DFT results

BiO<sub>4</sub>Y (space group P2/c, No. 13), V<sub>O</sub>, Wyckoff 4g, x = 0.25, y = 0.45, z = 0.98, equilibrium with the decomposition phases / r2SCAN with HSE06 band edges / ΔH<sub>f</sub> (E<sub>F</sub> = E<sub>VBM</sub> + E<sub>g</sub>/2): -0.02 eV
Cu<sub>2</sub>MgO<sub>4</sub> (space group I4<sub>1</sub>/a, No. 88), V<sub>Cu</sub>, chemical potentials set by the host's decomposition products / r2SCAN with HSE06 band edges (remark: further charges may be stable) / defect formation energy at the valence band maximum (q = -3): 9.69 eV
MoO<sub>12</sub>Y<sub>6</sub> (space group R-3, No. 148), N<sub>O</sub>, 18f site at (0.04, 0.18, 0.89), most favorable growth conditions for the defect / r2SCAN with HSE06 band edges / defect formation energy at the valence band maximum (q = +3): -1.79 eV / defect formation energy at the valence band maximum (q = +2): -0.43 eV / defect formation energy at the valence band maximum (q = 0): 3.46 eV / defect formation energy at the valence band maximum (q = -1): 4.58 eV
Mg<sub>0.875</sub>Ni<sub>0.125</sub>O (space group Fm-3m, No. 225), random alloy / r2SCAN+U / mean separation between nearest-neighbor nickel and oxygen atoms: 2.11 Å / mean separation between nearest-neighbor magnesium and oxygen atoms: 2.10 Å
CCl<sub>2</sub>N<sub>2</sub>Sr<sub>2</sub> (space group C2/m, No. 12), Si<sub>N</sub> / DD-RSH-CAM (remark: further charges may be stable) / (3+/+) defect level above the top of the valence band: 3.01 eV / (3+/+) defect level below the bottom of the conduction band: 4.11 eV / (+/0) defect level above the top of the valence band: 3.17 eV / (+/0) defect level below the bottom of the conduction band: 3.95 eV / (0/-) defect level above the top of the valence band: 4.31 eV / (0/-) defect level below the bottom of the conduction band: 2.81 eV
Si<sub>11</sub>Y<sub>8</sub> (space group Imm2, No. 44), dilute P solute / r2SCAN (remark: it replaces Si; with a chemical potential of -0.2 eV for the replaced atom) / solution enthalpy referenced to the pure solute element: -0.91 eV
CaHfS<sub>3</sub> (space group Pnma, No. 62), N<sub>S</sub>, Wyck. 4c, x/a = 0.47, y/b = 0.25, z/c = 0.62 / r2SCAN with HSE06 band edges / (3+/-) defect level above the top of the valence band: 0.35 eV / (3+/-) defect level below the bottom of the conduction band: 1.99 eV
Ba<sub>2</sub>BiO<sub>6</sub>Sb (space group R-3, No. 148), Sb<sub>Bi</sub> / r2SCAN with HSE06 band edges / emission bandwidth at room temperature for electron capture by a center of charge +1: 0.56 eV
C<sub>8</sub>H<sub>20</sub>Cl<sub>4</sub>N<sub>2</sub>Pb (space group P2<sub>1</sub>/c, No. 14) / r2SCAN+rVV10 with HSE06 band edges (remark: By its imaginary polar vibration the perfect crystal would distort at 0 K, and these numbers are for the undistorted form) / Fermi-level limit for hole doping measured upward from the top of the valence band: 1.11 eV
Sr3Ru2O7 (space group I4/mmm), (103) surface, ending in O over Sr and RuO and, on the other side, ending in O over RuO / r2SCAN / average surface energy: 1.43 J/m2 / mean surface stress (f<sub>xx</sub> + f<sub>yy</sub>)/2 (tension positive): 0.1 N/m
C10H8Dy2N4O14S (space group C2/c), C vacancy, site 8f at 0.08 0.48 0.09 / r2SCAN+rVV10 with HSE06 band edges / unpaired-electron count n<sub>unp</sub> at a net charge of +1: 1 / unpaired-electron count n<sub>unp</sub> at a net charge of 0: 0.00 / unpaired-electron count n<sub>unp</sub> at a net charge of -1: 1
Ni6Si2B (space group P-62m), (10-10) surface, ending in Ni over Si / r2SCAN / work function: 5.02 eV
AgCuAl2O4 (space group P-6m2), Ag vacancy, in the growth that favours it most / r2SCAN with HSE06 band edges (remark: further charges may be stable) / defect formation energy at the valence band maximum (q = -1): 1.29 eV
CoCuF<sub>4</sub> (110) surface (space group Cmmm, No. 65), top layer half a layer of Cu, then F / r2SCAN+U / scalar surface stress ½ Tr f (positive if tensile): 0.0 N/m
rutile SnO2 (space group P42/mnm), Nb on Sn's site next to Zn on Sn's site / PBE0 / (+/0) defect level above the top of the valence band: 0.81 eV / (0/-) defect level above the top of the valence band: 1.28 eV
Pt2ZrAl (space group P63/mmc), (10-11) surface, ending in half a plane of Al over Zr / r2SCAN / surface energy: 2.12 J/m2
CuNb3O8 (space group P21/c), (10-2) surface, ending in O over CuO, from the bulk band edges / HSE06 / E<sub>vac</sub> − E<sub>CBM</sub>: 5.34 eV
Ca<sub>2</sub>O<sub>7</sub>Ta<sub>2</sub> (space group C2/m, No. 12), V<sub>O</sub>, Wyckoff position 4i (0.43, 0, 0.71) / r2SCAN with HSE06 band edges / zero-phonon line for electron capture in charge state +2: 3.27 eV / Franck–Condon relaxation energy on electron trapping by the +2 charge state: 1.84 eV / ⟨ħω⟩ (e⁻ capture, initial q = +2): 33 meV / lower bound to the Huang-Rhys S factor for electron capture at a centre in charge state +2: 56.0 / classical barrier for nonradiative electron capture in the +2 charge state: 0.28 eV / free-to-bound emission peak (radiative electron capture, initial q = +2): 1.43 eV
NaP<sub>2</sub>RbZn<sub>2</sub> (space group P-3m1, No. 164), V<sub>P</sub> / r2SCAN with HSE06 band edges (remark: further charges may be stable) / (2+/+) defect level above the top of the valence band: 0.30 eV / (2+/+) defect level below the bottom of the conduction band: 1.32 eV / (+/-) defect level above the top of the valence band: 1.16 eV / (+/-) defect level below the bottom of the conduction band: 0.45 eV / (-/2-) defect level above the top of the valence band: 1.21 eV / (-/2-) defect level below the bottom of the conduction band: 0.41 eV
zircon-type HfO<sub>4</sub>Si, F<sub>O</sub>-Ti<sub>Hf</sub> complex / r2SCAN (remark: the host may rearrange around F_O(-1)) / binding energy ((F<sub>O</sub>–Ti<sub>Hf</sub>)<sup>3-</sup> formed from F<sub>O</sub><sup>-</sup> + Ti<sub>Hf</sub><sup>2-</sup>, energy released on pairing): -0.82 eV
O<sub>7</sub>Sn<sub>2</sub>Sr<sub>3</sub> (space group Cmcm, No. 63), neutral V<sub>O</sub>, 4c site (0, 0.68, 0.25), under O-rich conditions / r2SCAN / formation energy E<sub>f</sub>: 4.63 eV
O<sub>2</sub>Ta (302) surface (space group Pbca, No. 61), top layer Ta0.25O0.5 (out of O2Ta), then Ta0.75O1.5 (out of O2Ta) and O2Ta / r2SCAN / work function: 3.80 eV
Sr4YIn5 (space group P4/mmm), (001) surface, ending in half a plane of Sr over In, Sr, In, Sr and In and, on the other side, ending in half a plane of Sr over In / r2SCAN / average surface energy: 0.85 J/m2 / mean surface stress (f<sub>xx</sub> + f<sub>yy</sub>)/2 (tension positive): 0.6 N/m
AlGaO<sub>3</sub> (space group R32, No. 155), V<sub>O</sub>, lattice site 9e (0.71, 0, 0.5), growth environment where the defect forms most readily / r2SCAN with HSE06 band edges / defect formation energy at the valence band maximum (q = +2): -4.16 eV / defect formation energy at the valence band maximum (q = +1): -0.96 eV / defect formation energy at the valence band maximum (q = 0): 2.04 eV / defect formation energy at the valence band maximum (q = -1): 8.07 eV / defect formation energy at the valence band maximum (q = -2): 14.22 eV
Al<sub>3</sub>Ge<sub>2</sub>O<sub>14</sub>SbSr<sub>3</sub> (space group P321, No. 150), F<sub>O</sub>, 2d site at (1/3, 2/3, 0.82) / r2SCAN with HSE06 band edges / ZPL (h⁺ capture at q = -1): 3.50 eV / Franck–Condon shift for hole capture at charge -1: 1.74 eV / average phonon energy for hole capture in charge state -1: 48 meV / lower limit of the Huang-Rhys parameter for hole capture at q = -1: 36.6 / classical barrier ΔE<sub>b</sub> for non-radiative hole capture in the -1 charge state: 0.44 eV / PL band maximum ħω_max for radiative capture of a VBM hole in charge state -1: 1.76 eV
W (space group Pm-3n), dilute La solute / r2SCAN (remark: it replaces W) / solution enthalpy referenced to the pure solute element: 4.97 eV / solute-induced volume change: 9.9 Å³ per solute atom / binding energy E<sub>b</sub> of the most strongly bound adjacent solute–vacancy pair: 3.71 eV
Sr2SmSbO6 (space group P21/c), interstitial H / HSE06 (remark: 4f levels left out) / (+/-) defect level above the top of the valence band: 4.24 eV / (+/-) defect level below the bottom of the conduction band: 1.39 eV
Ca2Co6P5 (space group I4/mmm), (001) surface, ending in Ca over P, 2 Co and P / r2SCAN / work function: 2.60 eV
S<sub>4</sub>SnSr<sub>2</sub> (space group Ama2, No. 40), Sr<sub>Sn</sub>, at the defect's most favorable μ limit / r2SCAN+rVV10 with HSE06 band edges / defect formation energy at the valence band maximum (q = +4): 0.82 eV / defect formation energy at the valence band maximum (q = +3): 0.69 eV / defect formation energy at the valence band maximum (q = +2): 1.16 eV / defect formation energy at the valence band maximum (q = +1): 2.54 eV / defect formation energy at the valence band maximum (q = 0): 3.52 eV / defect formation energy at the valence band maximum (q = -2): 6.65 eV
Rb<sub>2</sub>Mn(SO<sub>4</sub>)<sub>2</sub>·6H<sub>2</sub>O (10-2) surface (space group P2<sub>1</sub>/c, No. 14), top layer H, then H and H, from the bulk band edges / HSE06 / valence band maximum below the vacuum level: 5.83 eV
GeO<sub>4</sub>Pd (space group C2/m, No. 12), As<sub>Ge</sub> / r2SCAN+rVV10 with HSE06 band edges (remark: further charges may be stable) / FWHM at room temperature of the luminescence from hole capture by a centre of charge 0: 0.52 eV
LaSe<sub>2</sub> (space group P2<sub>1</sub>/c, No. 14), I<sub>Se</sub>, Wyckoff 4e, x = 0.5, y = 0.68, z = 0.38 / r2SCAN+rVV10 with HSE06 band edges (remark: further charges may be stable) / (+/0) defect level above the top of the valence band: 0.67 eV / (+/0) defect level below the bottom of the conduction band: 0.01 eV